First-principles data

Compound  Space group  System  Method  Remark  Gallium-69 contact hyperfine constant [MHz]  ⁶⁹Ga anisotropic hyperfine parameter b (A∥ = a + 2b) [MHz]
wurtzite GaN  P63mc  B on Ga's site next to Li on Ga's site, charge -1, spin 1/2, about C1 symmetry, nucleus: Ga with 4 N at 1.94 to 2.00 Å, 3.27 Å from the atom with the most spin  PBEsol on HSE06 geometries  the isotropic part lacks core polarization  -12.4  0.51
beta-Ga2O3  C2/m  fluorine incorporated on the oxygen sublattice paired with lithium incorporated on the gallium sublattice, charge 0, spin 1/2, on the Ga site with 4 O at a mean 1.84 Å and the O site with 3 Ga at a mean 1.91 Å, about C1 symmetry, nucleus: Ga with 4 O at 1.82 to 1.86 Å, 3.31 Å from the atom with the most spin  HSE06 hybrid DFT  the isotropic part lacks core polarization  -14.9  0.48